Simulation summary

We ran r²SCAN molecular dynamics on the recoil ejection of NH2 from the surface of AlN(10-10) with a single NH2 on each outermost Al and a single H on each outermost N (NH2 launched as a whole with 5.448 eV along the outward normal, its N having 1 bond to surface Al and lying 0.77 Å below the outermost atom, 0.93 nm² surface cell, T = 0 K, single trajectory) and found that its rise of the NH2 (at 6.89 fs) is 0.53 Å, its rise of the NH2 (at 14.95 fs) is 1.04 Å, its rise of the NH2 (at 25.42 fs) is 1.55 Å, its rise of the NH2 (at 38.92 fs) is 2.04 Å, its rise of the NH2 (at 55.42 fs) is 2.53 Å and its rise of the NH2 (at 73.42 fs) is 3.01 Å.